First-principles data

| Compound | System | Functional | Remark | Result |
|---|---|---|---|---|
| non-crystalline In–Ga–Zn oxide with [In]:[Ga]:[Zn] = 1:1:2 | O vacancy with one H 3.4 Å away (charge 0; as H on metal; the missing O was bonded to 2 Ga and 1 Zn; the metals nearest to the vacant site are Ga at 1.3 Å, Ga at 2.0 Å, Zn at 2.6 Å, Zn at 3.1 Å and Zn at 3.4 Å) | r²SCAN | not checked against measurements; a learned potential made the glass; this form is never the stable one in HSE06 | standard deviation of the whole ESR pattern from In, Ga and H hyperfine splittings 47.2 mT; standard deviation of the whole ESR pattern from In, Ga and H hyperfine splittings (without the nucleus that adds most) 20.2 mT; participation ratio of the spin (as a share of a cell of about 160 atoms) 0.051 |
| amorphous Ga-Zn oxide (Ga:Zn = 1:2) | O vacancy holding one H (charge 0; as H on metal; the missing O was bonded to 2 Ga and 1 Zn; nearest metals Ga at 1.7 Å, Ga at 2.0 Å, Zn at 2.1 Å, Zn at 2.5 Å and Zn at 3.4 Å) | LAK on r²SCAN geometries | not checked against measurements; a learned potential made the glass; this form is never the stable one in HSE06 | standard deviation of the whole ESR pattern from In, Ga and H hyperfine splittings 89.7 mT; standard deviation of the whole ESR pattern from In, Ga and H hyperfine splittings (without the nucleus that adds most) 12.0 mT; participation ratio of the spin (as a share of a cell of about 160 atoms) 0.045 |
| amorphous InGaZnO4 of low density (5.24 g/cm³) | O vacancy with one H 4.1 Å away (charge 0; as H on metal; the missing O was bonded to 2 In and 1 Zn; the metals nearest to the vacant site are In at 1.8 Å, In at 1.9 Å, Zn at 2.2 Å, Zn at 2.5 Å and In at 3.5 Å) | LAK on r²SCAN geometries | not checked against measurements; a learned potential made the glass; this form is never the stable one in HSE06 | standard deviation of the whole ESR pattern from In, Ga and H hyperfine splittings 285.2 mT; standard deviation of the whole ESR pattern from In, Ga and H hyperfine splittings (without the nucleus that adds most) 56.8 mT; participation ratio of the spin (as a share of a cell of about 170 atoms) 0.053 |
| non-crystalline In–Ga–Zn oxide with [In]:[Ga]:[Zn] = 1:3:6 | O vacancy holding one H (charge 0; as H on metal; the missing O was bonded to 1 In, 2 Ga and 1 Zn; nearest metals Zn at 1.7 Å, Ga at 1.9 Å, Ga at 2.3 Å, In at 2.7 Å and Ga at 3.2 Å) | r²SCAN | not checked against measurements; a learned potential made the glass; it may ionize in a larger cell; this form is never the stable one in HSE06 | standard deviation of the whole ESR pattern from In, Ga and H hyperfine splittings 93.4 mT; standard deviation of the whole ESR pattern from In, Ga and H hyperfine splittings (without the nucleus that adds most) 41.7 mT; participation ratio of the spin (as a share of a cell of about 150 atoms) 0.054 |